Computed values

Within DFT (r2SCAN), rhombohedral RbTe₂O₆ [R3̄m, #166] is found to have a density of 5.21 g/cm³, an energy above competing phases of -17 meV/atom and a cohesive energy of 3.75 eV/atom.
Experimentally, HfO2 (phase not stated) has a density of 10.2 g/cm³ and a cohesive energy of 7.815 eV per atom (heats of formation). Within DFT (r2SCAN), cubic hafnia (HfO₂) [Pa3̄, #205] is found to have a density of 10.18 g/cm³, an energy above competing phases of 151 meV/atom and a cohesive energy of 7.67 eV/atom.
tetragonal sodium barium oxide Na₂BaO [P4/nmm, #129] was studied in DFT (r2SCAN), where its density equals 2.82 g/cm³, its energy above competing phases equals 33 meV/atom, its cohesive energy equals 3.10 eV/atom and its states at Fermi level equals 0.26 per eV per atom.
Within DFT (r2SCAN), monoclinic niobium technetium nickel boride Nb₅TcNi₂B₆ [Cm, #8] is found to have a density of 8.08 g/cm³, an energy above competing phases of 26 meV/atom, a cohesive energy of 6.75 eV/atom and a states at Fermi level of 0.45 per eV per atom.
TiPdPb [Fmm2] was studied in DFT (r2SCAN), where its density equals 9.78 g/cm³, its energy above competing phases equals 40 meV/atom and its cohesive energy equals 4.21 eV/atom.
monoclinic lanthanum nickel manganite (La₂NiMnO₆) [P2₁/c, #14] was studied in r2SCAN+U, where its density equals 6.93 g/cm³ and its energy above competing phases equals -49 meV/atom.
Within DFT (r2SCAN), trigonal BaSnTeO₆ [P312, #149] is found to have a density of 5.57 g/cm³, an energy above competing phases of -35 meV/atom and a cohesive energy of 4.68 eV/atom.
Within DFT (r2SCAN), tetragonal LiBa₂UO₄N [P4/mmm, #123] is found to have a density of 6.74 g/cm³ and a cohesive energy of 5.71 eV/atom.
tetragonal cesium rubidium calcium phosphide CsRb₃CaP [P4/nmm, #129] was studied in DFT (r2SCAN), where its density equals 2.04 g/cm³, its energy above competing phases equals 34 meV/atom, its cohesive energy equals 1.86 eV/atom and its states at Fermi level equals 0.40 per eV per atom.
cubic Ca₆Sn₂NH [Fm3̄m, #225] was studied in DFT (r2SCAN), where its density equals 3.46 g/cm³, its energy above competing phases equals -55 meV/atom and its cohesive energy equals 3.54 eV/atom.
trigonal molybdenum aluminum silicide MoAlSi [P3₂12, #153] was studied in DFT (r2SCAN), where its density equals 5.90 g/cm³, its energy above competing phases equals 17 meV/atom, its cohesive energy equals 5.03 eV/atom and its states at Fermi level equals 0.54 per eV per atom.
monoclinic RbPbNb₃MoO₁₂ [Cm, #8] was studied in DFT (r2SCAN), where its density equals 5.60 g/cm³ and its cohesive energy equals 5.94 eV/atom.
Within r2SCAN+rVV10, rhombohedral MgAl₁₄O₁₈(NO₃)₂(OH)₆ [R3̄, #148] is found to have a density of 3.29 g/cm³, an energy above competing phases of 61 meV/atom and a cohesive energy of 5.62 eV/atom.
monoclinic Cu₃AlGeS₅ [Cc, #9] was studied in DFT (r2SCAN), where its density equals 4.09 g/cm³, its energy above competing phases equals 6 meV/atom and its cohesive energy equals 4.02 eV/atom.
Within vdW-DF-cx, orthorhombic niobium telluride NbTe₅ [Cmcm, #63] is found to have a density of 6.75 g/cm³, an energy above competing phases of 65 meV/atom and a states at Fermi level of 0.55 per eV per atom.
tetragonal lead mercury telluride PbHg₂Te₄ [I4̄, #82] was studied in r2SCAN+rVV10, where its density equals 7.57 g/cm³, its energy above competing phases equals 126 meV/atom, its cohesive energy equals 2.19 eV/atom and its states at Fermi level equals 0.03 per eV per atom.
tetragonal rubidium sodium magnesium antimonide RbNaMgSb [P4/nmm, #129] was studied in DFT (r2SCAN), where its density equals 2.90 g/cm³, its energy above competing phases equals 47 meV/atom, its cohesive energy equals 2.03 eV/atom and its states at Fermi level equals 0.15 per eV per atom.
Within DFT (r2SCAN), hexagonal copper silicide Cu₂Si [P6₃/mmc, #194] is found to have a density of 7.00 g/cm³, an energy above competing phases of 190 meV/atom, a cohesive energy of 4.03 eV/atom and a states at Fermi level of 0.27 per eV per atom.
Within DFT (PBEsol), cubic scandium oxide Sc₇O₈ [Fm3̄m, #225] is found to have a density of 4.38 g/cm³, an energy above competing phases of 25 meV/atom and a states at Fermi level of 0.31 per eV per atom.
Within DFT (r2SCAN), Ba4Bi3SnO12 [Im-3m] is found to have a density of 7.70 g/cm³, an energy above competing phases of 27 meV/atom, a cohesive energy of 4.70 eV/atom and a states at Fermi level of 0.12 per eV per atom.
Measurements on AlSb (F-43m) find a density of 4.26 g/cm³ (300 K). Measurements on AlSb (zincblende, F-43m) find a cohesive energy of 165 kcal/mol. orthorhombic aluminum antimonide (AlSb) [Pbam, #55] was studied in r2SCAN+rVV10, where its density equals 4.15 g/cm³, its energy above competing phases equals 48 meV/atom and its cohesive energy equals 3.46 eV/atom.
monoclinic HfNbONS₂ [P2₁, #4] was studied in r2SCAN+rVV10, where its density equals 6.89 g/cm³, its energy above competing phases equals 55 meV/atom and its cohesive energy equals 6.49 eV/atom.
When Zn3As2 (phase not stated) is measured, the density is 5.62 g/cm³. Within DFT (r2SCAN), monoclinic zinc arsenide (Zn₃As₂) [C2/c, #15] is found to have a density of 5.69 g/cm³, a cohesive energy of 2.22 eV/atom and a states at Fermi level of 0.024 per eV per atom.
tetragonal LiZn₂GeO₄ [I4̄2m, #121] was studied in DFT (r2SCAN), where its density equals 4.80 g/cm³, its energy above competing phases equals 189 meV/atom, its cohesive energy equals 4.07 eV/atom and its states at Fermi level equals 0.14 per eV per atom.